Calculated properties

monoclinic HfO2 (space group P21/c), Ca on Hf's site next to a vacancy of O, charge -2, on the O site with 3 Hf at 2.04 to 2.14 Å, atom: Hf with 6 O at 2.06 to 2.40 Å, 1.9 Å from the defect | DFT-r2SCAN (remark: the vacancy's electrons may be shared out unevenly) | ground-state Bader charge of Hf: 1.96 e | Hf Bader charge variation ΔQ with respect to the perfect lattice: -0.69 e